Simulation summary

scalar-relativistic r2SCAN gives a free pair of neutral chromium and hafnium atoms (lowest electronic state found) a highest occupied molecular orbital (HOMO) energy at r = 0.3 Å of -4.52 eV, a highest occupied molecular orbital (HOMO) energy at r = 0.35 Å of -4.64 eV, a highest occupied molecular orbital (HOMO) energy at r = 0.4 Å of -5.72 eV, a highest occupied molecular orbital (HOMO) energy at r = 0.45 Å of -5.37 eV, a highest occupied molecular orbital (HOMO) energy at r = 0.5 Å of -4.83 eV and a highest occupied molecular orbital (HOMO) energy at r = 0.6 Å of -4.36 eV. scalar-relativistic r2SCAN predicts that a free pair of neutral hydrogen and chromium atoms (lowest electronic state found) has a highest occupied molecular orbital (HOMO) energy at r = 1.2 Å of -4.22 eV and a highest occupied molecular orbital (HOMO) energy at r = 1.3 Å of -4.34 eV. scalar-relativistic r2SCAN gives an isolated pair of neutral Se and Lu atoms (lowest electronic state found) a highest occupied molecular orbital (HOMO) energy at r = 1.4 Å of -4.01 eV, a highest occupied molecular orbital (HOMO) energy at r = 1.5 Å of -4.19 eV, a highest occupied molecular orbital (HOMO) energy at r = 1.6 Å of -4.08 eV, a highest occupied molecular orbital (HOMO) energy at r = 1.8 Å of -4.09 eV, a highest occupied molecular orbital (HOMO) energy at r = 2 Å of -4.27 eV and a highest occupied molecular orbital (HOMO) energy at r = 2.2 Å of -4.50 eV. scalar-relativistic r2SCAN gives a free pair of neutral selenium and cesium atoms (lowest electronic state found) a highest occupied molecular orbital (HOMO) energy at r = 0.7 Å of -3.77 eV, a highest occupied molecular orbital (HOMO) energy at r = 0.8 Å of -2.96 eV, a highest occupied molecular orbital (HOMO) energy at r = 0.9 Å of -2.66 eV, a highest occupied molecular orbital (HOMO) energy at r = 1 Å of -2.35 eV, a highest occupied molecular orbital (HOMO) energy at r = 1.1 Å of -2.01 eV and a highest occupied molecular orbital (HOMO) energy at r = 1.2 Å of -1.71 eV. scalar-relativistic r2SCAN gives a free pair of neutral calcium and krypton atoms (lowest electronic state found) a highest occupied molecular orbital (HOMO) energy at r = 1.2 Å of -3.27 eV, a highest occupied molecular orbital (HOMO) energy at r = 1.3 Å of -3.46 eV, a highest occupied molecular orbital (HOMO) energy at r = 1.4 Å of -3.31 eV, a highest occupied molecular orbital (HOMO) energy at r = 1.5 Å of -3.19 eV, a highest occupied molecular orbital (HOMO) energy at r = 1.6 Å of -3.14 eV and a highest occupied molecular orbital (HOMO) energy at r = 1.8 Å of -3.13 eV. scalar-relativistic r2SCAN predicts that a free pair of neutral hydrogen and niobium atoms (lowest electronic state found) has a highest occupied molecular orbital (HOMO) energy at r = 0.6 Å of -3.92 eV, a highest occupied molecular orbital (HOMO) energy at r = 0.7 Å of -3.87 eV, a highest occupied molecular orbital (HOMO) energy at r = 0.8 Å of -3.90 eV, a highest occupied molecular orbital (HOMO) energy at r = 0.9 Å of -3.98 eV, a highest occupied molecular orbital (HOMO) energy at r = 1 Å of -4.08 eV and a highest occupied molecular orbital (HOMO) energy at r = 1.1 Å of -4.11 eV. scalar-relativistic r2SCAN predicts that a free pair of neutral oxygen and barium atoms (lowest electronic state found) has a highest occupied molecular orbital (HOMO) energy at r = 1.1 Å of -3.05 eV, a highest occupied molecular orbital (HOMO) energy at r = 1.2 Å of -3.29 eV, a highest occupied molecular orbital (HOMO) energy at r = 1.3 Å of -3.52 eV, a highest occupied molecular orbital (HOMO) energy at r = 1.4 Å of -3.72 eV, a highest occupied molecular orbital (HOMO) energy at r = 1.5 Å of -3.89 eV and a highest occupied molecular orbital (HOMO) energy at r = 1.6 Å of -3.98 eV. scalar-relativistic r2SCAN gives a free pair of neutral nitrogen and titanium atoms (lowest electronic state found) a highest occupied molecular orbital (HOMO) energy at r = 0.1 Å of -2.20 eV, a highest occupied molecular orbital (HOMO) energy at r = 0.125 Å of -4.43 eV, a highest occupied molecular orbital (HOMO) energy at r = 0.15 Å of -4.56 eV, a highest occupied molecular orbital (HOMO) energy at r = 0.2 Å of -4.71 eV, a highest occupied molecular orbital (HOMO) energy at r = 0.25 Å of -4.75 eV and a highest occupied molecular orbital (HOMO) energy at r = 0.3 Å of -4.40 eV. scalar-relativistic r2SCAN predicts that a free pair of neutral antimony and barium atoms (lowest electronic state found) has a highest occupied molecular orbital (HOMO) energy at r = 0.8 Å of -3.49 eV, a highest occupied molecular orbital (HOMO) energy at r = 0.9 Å of -3.66 eV, a highest occupied molecular orbital (HOMO) energy at r = 1 Å of -3.03 eV, a highest occupied molecular orbital (HOMO) energy at r = 1.1 Å of -2.32 eV, a highest occupied molecular orbital (HOMO) energy at r = 1.2 Å of -2.60 eV and a highest occupied molecular orbital (HOMO) energy at r = 1.3 Å of -2.56 eV. scalar-relativistic r2SCAN gives a free pair of neutral fluorine and copper atoms (lowest electronic state found) a highest occupied molecular orbital (HOMO) energy at r = 0.15 Å of -6.73 eV, a highest occupied molecular orbital (HOMO) energy at r = 0.2 Å of -6.13 eV, a highest occupied molecular orbital (HOMO) energy at r = 0.25 Å of -5.51 eV, a highest occupied molecular orbital (HOMO) energy at r = 0.3 Å of -5.13 eV, a highest occupied molecular orbital (HOMO) energy at r = 0.35 Å of -7.70 eV and a highest occupied molecular orbital (HOMO) energy at r = 0.4 Å of -7.77 eV. scalar-relativistic r2SCAN gives a free pair of neutral cadmium and gold atoms (lowest electronic state found) a highest occupied molecular orbital (HOMO) energy at r = 1.5 Å of -3.95 eV, a highest occupied molecular orbital (HOMO) energy at r = 1.6 Å of -4.16 eV, a highest occupied molecular orbital (HOMO) energy at r = 1.8 Å of -4.44 eV, a highest occupied molecular orbital (HOMO) energy at r = 2 Å of -4.65 eV, a highest occupied molecular orbital (HOMO) energy at r = 2.2 Å of -4.83 eV and a highest occupied molecular orbital (HOMO) energy at r = 2.4 Å of -4.97 eV. scalar-relativistic r2SCAN predicts that an isolated pair of neutral H and B atoms (lowest electronic state found) has a highest occupied molecular orbital (HOMO) energy at r = 0.6 Å of -5.48 eV, a highest occupied molecular orbital (HOMO) energy at r = 0.7 Å of -5.40 eV, a highest occupied molecular orbital (HOMO) energy at r = 0.8 Å of -5.39 eV, a highest occupied molecular orbital (HOMO) energy at r = 0.9 Å of -5.42 eV and a highest occupied molecular orbital (HOMO) energy at r = 1 Å of -5.49 eV. scalar-relativistic r2SCAN gives a free pair of neutral tin and tantalum atoms (lowest electronic state found) a highest occupied molecular orbital (HOMO) energy at r = 0.4 Å of -4.96 eV, a highest occupied molecular orbital (HOMO) energy at r = 0.45 Å of -4.82 eV, a highest occupied molecular orbital (HOMO) energy at r = 0.5 Å of -4.60 eV, a highest occupied molecular orbital (HOMO) energy at r = 0.6 Å of -4.90 eV, a highest occupied molecular orbital (HOMO) energy at r = 0.7 Å of -4.59 eV and a highest occupied molecular orbital (HOMO) energy at r = 0.8 Å of -4.49 eV. scalar-relativistic r2SCAN predicts that a free pair of neutral titanium and bismuth atoms (lowest electronic state found) has a highest occupied molecular orbital (HOMO) energy at r = 0.3 Å of -2.16 eV, a highest occupied molecular orbital (HOMO) energy at r = 0.35 Å of -2.11 eV, a highest occupied molecular orbital (HOMO) energy at r = 0.4 Å of -3.78 eV, a highest occupied molecular orbital (HOMO) energy at r = 0.45 Å of -4.07 eV, a highest occupied molecular orbital (HOMO) energy at r = 0.5 Å of -4.23 eV and a highest occupied molecular orbital (HOMO) energy at r = 0.6 Å of -3.73 eV. scalar-relativistic r2SCAN predicts that a free pair of neutral chromium and cobalt atoms (lowest electronic state found) has a highest occupied molecular orbital (HOMO) energy at r = 0.2 Å of -5.07 eV, a highest occupied molecular orbital (HOMO) energy at r = 0.25 Å of -4.54 eV, a highest occupied molecular orbital (HOMO) energy at r = 0.3 Å of -3.94 eV, a highest occupied molecular orbital (HOMO) energy at r = 0.35 Å of -4.48 eV, a highest occupied molecular orbital (HOMO) energy at r = 0.4 Å of -5.05 eV and a highest occupied molecular orbital (HOMO) energy at r = 0.45 Å of -4.82 eV. scalar-relativistic r2SCAN predicts that a free pair of neutral niobium and antimony atoms (lowest electronic state found) has a highest occupied molecular orbital (HOMO) energy at r = 1.4 Å of -3.29 eV, a highest occupied molecular orbital (HOMO) energy at r = 1.5 Å of -3.67 eV, a highest occupied molecular orbital (HOMO) energy at r = 1.6 Å of -4.16 eV, a highest occupied molecular orbital (HOMO) energy at r = 1.8 Å of -3.98 eV, a highest occupied molecular orbital (HOMO) energy at r = 2 Å of -4.69 eV and a highest occupied molecular orbital (HOMO) energy at r = 2.2 Å of -4.92 eV.